Computed values

Formula & Space group & Method & Remark & Highest zone-center phonon frequency [cm⁻¹] \\
\hline
SrPbCl4 & R-3m & LDA & without LO-TO splitting & 194 \\
YSc2GaN4 & R3m & PBE & without LO-TO splitting & 615 \\